gaseous SnCl2I2⁺ (doublet, cation of: dichlorodiiodotin) was studied in ωB97X-D3(BJ), where its central atom–ligand distance d(Sn–Cl) equals 2.242 Å, its central atom–ligand distance d(Sn–I) equals 2.656 Å, its angle Cl-Sn-Cl equals 116 degrees, its angle between the Sn–Cl and Sn–I bonds equals 115 degrees and its angle I-Sn-I equals 75 degrees. Within ωB97X-D3(BJ), gaseous SnCl(NH2)3⁻ (doublet, anion of: triamidochlorotin) is found to have a distance between Sn and Cl of 2.645 Å, a shortest Sn–N bond length (central atom to ligand) of 2.069 Å, a max. central atom-ligand distance d(Sn-N) of 2.140 Å, a minimum bond angle θ(Cl–Sn–N) of 91 degrees, a widest angle at tin between Sn–Cl and Sn–N bonds of 171 degrees and a smallest ∠(N–Sn–N) of 93 degrees. Within ωB97X-D3(BJ), gaseous SnCl2(CO)⁺ (doublet, cation of: carbonyldichlorotin) is found to have a central atom–ligand distance d(Sn–Cl) of 2.266 Å, a distance between Sn and C of 2.546 Å, an angle between the Sn–C and Sn–Cl bonds of 94 degrees and an angle Cl-Sn-Cl of 117 degrees. Within ωB97X-D3(BJ), gaseous SnCl2(OH)⁻ (singlet, anion of: dichloro(hydroxo)tin) is found to have a central atom–ligand distance d(Sn–Cl) of 2.484 Å, a distance between Sn and O of 2.019 Å, an angle Cl-Sn-Cl of 94 degrees and an angle between the Sn–Cl and Sn–O bonds of 95 degrees.